Computed values

Calculations on vacancy-mediated migration of Hf in RuTi [#221] (on Ti's site, paired with a vacancy of Ti) with optB86b-vdW on r2SCAN geometries (remark: the same calculation in r2SCAN missed its lab check) yield a diffusion activation energy at constant vacancy concentration of 2.60 eV.
Calculations on Ir migration by the vacancy mechanism in Ni3Si [Pm-3m] (on Ni's site, paired with a vacancy of Ni) with optB86b-vdW on r2SCAN geometries (remark: the same calculation in r2SCAN missed its lab check) yield a diffusion activation energy at constant vacancy concentration of 1.06 eV.
With RPBE on r2SCAN geometries, we obtain for vacancy-mediated migration of Sc in V$_2$AlC [#194] (on Al's site, paired with a vacancy of Al) (remark: the same calculation in r2SCAN missed its lab check; an upper bound) a diffusion activation energy at constant vacancy concentration of 0.83 eV.
With PBEsol on r2SCAN geometries, we obtain for Ag migration by the vacancy mechanism in NiSi2 [Fm-3m] (starting from Ag on Ni's site and a vacancy of Ni, whose lowest pair has Ag moved to Si's site) (remark: the same calculation in r2SCAN missed its lab check; an upper bound) a diffusion activation energy at constant vacancy concentration of 2.55 eV.